Calculated properties

r2SCAN gives Sc₂Fe₃Co (space group P6₃/mmc, #194) a magnetization M of 1.15 μB per atom.
r2SCAN+rVV10 gives ZnIn₂GeP₄ (space group I-42m, #121) a magnetization M of 0.00 μB per atom.
r2SCAN gives Be₄₉C₁₇N₁₀ (space group Cm, #8) a magnetization M of 0.00 μB per atom.
r2SCAN predicts that Ni₆Zn₅Sb₂ (space group R-3m, #166) has a magnetization M of 0.00 μB per atom.